{"compound": "tetragonal perovskite BaTiO3", "method": "HSE06", "theoretical widest gap near the Fermi level [eV]": 3.282, "theoretical gap between filled and empty levels [eV]": 3.282, "experimental value": "band gap = 3.2 eV (tetragonal)"}